When the C-C pair (C(O)–C(O)) in o-HfO2 (Pca21) (charge +1, spin 1/2, on the O site with 4 Hf at a mean 2.18 Å and the O site with 4 Hf at a mean 2.18 Å, about C1 symmetry, nucleus: O with 4 Hf at 2.12 to 2.26 Å, 2.82 Å from the atom with the most spin) is calculated with PBEsol on HSE06 geometries (remark: the electron may be partly the host's own), the isotropic ¹⁷O hyperfine coupling a is -5.44 MHz, the axial ¹⁷O hyperfine coupling b (A∥ = a + 2b) is -2.27 MHz, the quadrupole coupling eQVzz/h of ¹⁷O is -1.50 MHz and the net spin on the atom (in its Voronoi cell) is 0.018 electrons.
We ran PBEsol on HSE06 geometries on the Mg-N pair (Mg(Al)–N(O)) in corundum (Al2O3) (charge +1, spin 1/2, about C1 symmetry, nucleus: O with 1 N at 1.42 Å, 1 Mg at 1.95 Å and 2 Al at 1.97 to 2.15 Å, 1.42 Å from the atom with the most spin) and found that its isotropic ¹⁷O hyperfine coupling a is -3.93 MHz, its axial ¹⁷O hyperfine coupling b (A∥ = a + 2b) is -19.5 MHz, its quadrupole coupling eQVzz/h of ¹⁷O is -12.6 MHz and its net spin on the atom (in its Voronoi cell) is 0.104 electrons.
When the La-vacancy pair (La(Zr)–v(O)) in monoclinic ZrO2 (P21/c) (charge 0, spin 1/2, on the O site with 3 Zr at a mean 2.09 Å, about C1 symmetry, nucleus: O with 4 Zr at 2.16 to 2.31 Å, 5.65 Å from the atom with the most spin) is calculated with r2SCAN on HSE06 geometries (remark: in a test radical the isotropic part was over 25% off the all-electron value), the isotropic ¹⁷O hyperfine coupling a is -19.3 MHz and the axial ¹⁷O hyperfine coupling b (A∥ = a + 2b) is -1.98 MHz.